First-principles data

Q: What does r2SCAN meta-GGA give for GaPd3Sc2 (P-3m1)?
A: The E_f is -0.88 eV atom⁻¹.

Q: What does HSE06 hybrid DFT give for WZr3N6 (Cmc2_1)?
A: The calculated smallest valence-to-conduction band separation at the same k-point is 2.94 eV and the calculated band-gap energy (incl. SOC) is 2.59 eV.

Q: What does r2SCAN meta-GGA give for a (10-10) slab of Fe2Mn3Si3 (P6_3/mcm)?
A: The surface energy is 2.05 J m-2.

Q: What does r2SCAN+rVV10 give for a (100) slab of Na2GeS3 (P2_1/c)?
A: The surface energy is 0.28 J m-2.

Q: What does r2SCAN meta-GGA give for a (120) slab of perovskite-type VCdO3?
A: The adsorption energy of intact H2 (r²SCAN) is -0.12 eV.

Q: What does PBE0 give for Ba2CoZr3F20 (P1) (remark: the magnetic order is undecided)?
A: The largest atomic magnetic moment is 3.38 μB, the volume magnetization μ0M is 0.15 T and the ferromagnetic stabilization energy relative to the lowest competing magnetic order is 0.0 meV per magnetic atom.

Q: What does r2SCAN meta-GGA give for Ti2HfN3 (Immm)?
A: The volume is 10.3 A^3/atom.

Task: estimate the r2SCAN+rVV10 result for Sc4Te3Se (Cmmm).
Answer: modulus of rigidity (G) 34 GPa and modulus of elasticity in tension 89 GPa